Calculated properties

crystal  space group  case  theory  remark  result
orthorhombic AlAs2Bi3In4  Imm2, #44  -  GGA-PBEsol  -  bulk elastic modulus 44 GPa
rhombohedral cadmium mercury zinc telluride CdHgZn5Te7  R3m, #160  -  GGA-PBEsol  -  formation enthalpy -0.34 eV/atom
In2Se  P-3m1  -1% biaxial strain in the (11-20) plane  MACE-MPA-0 (machine-learned potential)  without LO-TO splitting  highest optical phonon frequency at Γ 101 cm-1
hexagonal Mo-Ir compound Mo2Ir  P-6m2, #187  -  PBEsol+DMFT  -  maximum PM-phase persistent d-shell moment 0.096 Bohr magnetons; instantaneous d-shell moment (maximum over sites) 1.776 Bohr magnetons; ratio of the quasiparticle effective mass to the band mass 1.098